Fe8 Mn3 O16 (space group #40)
functional: r2SCAN+U
largest atomic moment: 4.05 μB
magnetisation: 0.51 T
lead of parallel spins over the best other order: -248 meV per magnetic atom

Cu3 F1 S1 (space group #1)
functional: r2SCAN+rVV10
formation energy: -0.63 eV/atom

N1 Sc3 Zr1 (space group #129)
functional: DFT (r2SCAN)
density: 4.22 g/cm³
energy above competing phases: 63 meV/atom
cohesive energy: 5.33 eV/atom
states at Fermi level: 0.87 per eV per atom

B2 strontium monotelluride, (321) surface plane
functional: r2SCAN+rVV10
ionization energy: 4.09 eV

Se3 Si1 (space group #63)
functional: r2SCAN+rVV10
density: 4.28 g/cm³
energy above competing phases: 115 meV/atom
cohesive energy: 3.49 eV/atom
states at Fermi level: 0.15 per eV per atom

LaO2 (space group Cmcm)
functional: DFT (r2SCAN)
net magnetic moment: 0.33 μB/atom

Y3S5 (space group P21/m)
functional: r2SCAN+rVV10
formation energy: -2.27 eV/atom

Be1 Mg1 Mo2 N4 (space group #156)
functional: DFT (r2SCAN)
formation energy: -0.84 eV/atom

Cd4 Co1 Mo12 O48 Zn7 (space group #5)
functional: hybrid DFT (HSE06)
calculated band gap: 4.35 eV

FrMoO3F (space group P41)
functional: r2SCAN+rVV10
net magnetic moment: 0.00 μB/atom

Fe6 Ga1 In7 O21 (space group #6)
functional: r2SCAN+U
density: 6.22 g/cm³
energy above competing phases: 10 meV/atom

BiCu(CO3)2 (space group P-1)
functional: r2SCAN+rVV10
density: 4.99 g/cm³
energy above competing phases: 60 meV/atom
cohesive energy: 5.18 eV/atom